Sr4Fe4O11 (No. 58)
functional: r2SCAN+U
electrons per atom (filled shells, Fe 3d): 5.7
band centre from the valence band top (filled shells, Fe 3d): -5.83 eV
electrons per atom (filled shells, O 2p): 5.2
band centre from the valence band top (filled shells, O 2p): -2.68 eV

Mg4Pd5Cu (No. 123)
functional: DFT (r2SCAN)
remark: elastically unstable
elastic constant (C11): 118 GPa
elastic constant (C12): 131 GPa
elastic constant (C13): 90.8 GPa
elastic constant (C33): 168 GPa
elastic constant (C44): 65.7 GPa
elastic constant (C66): 72.0 GPa

ScZr2In (No. 139)
functional: DFT (r2SCAN)
plasma frequency: 3.33 eV
rms Fermi velocity: 3.73 ×10⁵ m/s
resistivity times mean free path: 17.4 ×10⁻¹⁶ Ω m²
lowest plasma frequency: 2.16 eV
highest plasma frequency: 3.78 eV
resistivity times mean free path along best axis: 13.3 ×10⁻¹⁶ Ω m²

ZnInGaO4 (indium gallium zinc oxide) (No. 63)
functional: DFT (r2SCAN)
elastic constant (C44): 77.6 GPa
elastic constant (C55): 27.3 GPa
elastic constant (C66): 50.5 GPa

ScHf5Zr6 (No. 65)
functional: DFT (r2SCAN)
mean Bader charge (Sc): 1.19 e
mean Bader charge (Hf): -0.45 e
mean Bader charge (Zr): 0.18 e

Ga4Al2Bi (No. 12)
functional: DFT (r2SCAN)
states at the Fermi level per eV per atom of its element (Ga 4s): 0.094
states at the Fermi level per eV per atom of its element (Ga 4p): 0.27
states at the Fermi level per eV per atom of its element (Al 3p): 0.20
states at the Fermi level per eV per atom of its element (Bi 6s): 0.043
states at the Fermi level per eV per atom of its element (Bi 6p): 0.51

C16H12O4Sn (No. 114)
functional: r2SCAN+rVV10
volume: 10.9 Å³ per atom

CuSiF6 (P-1)
functional: DFT (r2SCAN)
distance to the next valence band of its spin: 0.87 eV
distance to the valence top of the other spin: 0.85 eV